Q: What does r²SCAN molecular dynamics give for the recoil ejection of SiBr from the surface of initially clean Si(100)-p(2×2) (asymmetric dimers) with 5.1 Br/nm² added (17.2 eV of recoil energy imparted along the outward normal to the entire SiBr moiety, attached via 3 Si–Si bonds with its Si lying 2.10 Å beneath the topmost atom, 1.18 nm² simulation cell, 0 K, single run)?
A: The force pulling the SiBr back (at 9.43 fs) is 3.37 eV/Å, the force pulling the SiBr back (at 19.32 fs) is 4.55 eV/Å, the force pulling the SiBr back (at 29.53 fs) is 3.79 eV/Å, the force pulling the SiBr back (at 40.14 fs) is 1.93 eV/Å, the force pulling the SiBr back (at 53.14 fs) is 1.58 eV/Å and the force pulling the SiBr back (at 64.96 fs) is 1.29 eV/Å.